Relaxed structures from a DFT study of Si on Ge's site next to a vacancy of O in GeO2 (P42/mnm)

They can include metastable forms, forms that only their symmetry keeps from distorting, and reference structures, such as a clean host or a free molecule. Many lattices were held, and may come from another functional. Learned potentials proposed many of the starting structures, and made any amorphous part.

A supercell with the defect (47 Ge, 95 O and 1 Si atoms, charge +1, net moment 1 μB), relaxed in HSE06:
143
Lattice="0 8.8233 8.6103 8.8233 0 -8.6103 0 8.8233 -8.6103" pbc="T T T"
O 7.468 7.468 -14.363
Ge 8.811 8.81 -14.396
Ge 6.621 6.621 -12.898
O 7.971 9.672 -12.944
O 7.474 7.474 -11.479
Ge 4.412 8.827 -11.478
O 5.768 10.174 -11.488
O 7.471 11.888 -11.485
O 7.971 9.678 -10.052
Ge 6.621 11.026 -10.05
O 5.261 12.379 -10.053
O 7.974 5.264 -10.046
Ge 6.618 6.618 -10.041
O 5.264 7.974 -10.046
O 3.558 9.69 -10.042
O 7.971 14.109 -10.029
O 7.477 3.063 -8.611
Ge 4.411 4.411 -8.61
O 5.765 5.765 -8.611
O 3.063 7.477 -8.61
O 7.472 7.472 -8.611
Ge 4.422 8.83 -8.61
O 5.766 10.179 -8.611
O 7.467 11.886 -8.611
O 7.99 0.791 -7.308
O 0.79 7.99 -7.308
Ge 6.613 2.206 -7.192
O 5.266 3.558 -7.177
O 3.557 5.267 -7.177
O 7.974 5.264 -7.175
Ge 2.206 6.613 -7.192
Ge 6.618 6.618 -7.18
O 5.264 7.974 -7.175
O 3.558 9.69 -7.179
O 7.971 9.678 -7.169
Ge 6.621 11.025 -7.171
Ge 2.232 11.056 -7.153
O 5.261 12.379 -7.168
O 7.971 14.109 -7.192
Ge 6.567 15.391 -7.142
O 5.787 1.333 -5.759
O 7.491 3.033 -5.761
O 1.333 5.787 -5.758
O 3.033 7.491 -5.761
O 1.344 10.167 -5.764
O 3.055 3.055 -5.743
Ge 4.41 4.409 -5.747
O 5.765 5.765 -5.747
O 7.474 7.474 -5.742
Ge 4.412 8.827 -5.743
O 5.768 10.174 -5.733
O 3.06 11.883 -5.722
O 7.471 11.888 -5.736
Ge 4.405 13.227 -5.728
O 5.755 14.578 -5.721
O 3.558 0.856 -4.304
Ge 6.624 2.202 -4.315
O 0.856 3.558 -4.304
O 5.267 3.553 -4.317
O 3.553 5.267 -4.317
O 7.966 5.262 -4.307
Ge 2.202 6.624 -4.315
Ge 6.621 6.621 -4.324
O 0.849 7.971 -4.333
O 5.262 7.965 -4.307
O 3.559 9.679 -4.306
O 7.971 9.672 -4.277
Ge 2.195 11.019 -4.298
Ge 6.624 11.025 -4.295
O 0.856 12.382 -4.306
O 5.268 12.377 -4.294
O 3.554 14.091 -4.294
O 7.966 14.085 -4.303
O 5.262 16.789 -4.304
O 3.059 3.059 -2.888
Ge 0.005 4.412 -2.867
Ge 4.404 4.404 -2.883
O 1.352 5.768 -2.878
O 5.755 5.754 -2.891
O 3.065 7.471 -2.875
O 7.468 7.467 -2.858
Ge -0.001 8.823 -2.885
Ge 4.413 8.824 -2.873
O 1.347 10.171 -2.873
O 5.787 10.157 -2.852
O 3.055 11.878 -2.867
Ge 0.001 13.236 -2.873
Ge 4.41 13.233 -2.864
O 1.334 14.61 -2.852
O 5.765 14.589 -2.864
Ge 8.81 8.81 -2.825
O 7.491 11.856 -2.85
O 3.033 16.314 -2.85
Ge 2.232 2.232 -1.457
Ge 6.566 6.567 -1.47
O 0.867 3.558 -1.432
O 3.556 5.261 -1.442
Ge 2.203 6.621 -1.44
O 0.855 7.971 -1.441
O 5.286 7.971 -1.418
O 3.557 9.67 -1.439
Ge 2.205 11.028 -1.434
Ge 6.613 11.029 -1.419
O 0.847 12.381 -1.439
O 5.266 12.381 -1.434
O 3.557 14.09 -1.434
Ge 2.206 15.437 -1.419
O 7.99 9.613 -1.303
O 0.791 16.814 -1.303
Si 0.195 0.196 0
O 1.377 1.377 0
O 3.06 3.059 0
Ge 0.007 4.423 0
Ge 4.389 4.389 0
O 1.356 5.766 0
O 5.754 5.753 0
O 3.063 7.467 0
Ge 0 8.823 0
Ge 4.397 8.826 0
O 1.352 10.176 0
O 5.743 10.187 0
O 3.058 11.881 0
Ge 0.003 13.22 0
O 1.363 14.566 0
O 0.867 3.558 1.431
O 3.556 5.261 1.442
Ge 2.203 6.621 1.439
O 0.855 7.971 1.441
O 5.285 7.971 1.418
O 3.557 9.67 1.439
Ge 2.205 11.028 1.434
O 0.847 12.38 1.439
Ge 0.004 4.412 2.867
O 1.352 5.768 2.878
O 3.065 7.471 2.874
Ge -0.001 8.822 2.885
Ge 4.413 8.824 2.873
O 1.347 10.17 2.873
Ge 0.001 13.236 2.873
Ge 2.202 6.624 4.315
O 0.849 7.97 4.333
Ge 2.195 11.018 4.297
O 1.344 10.167 5.764
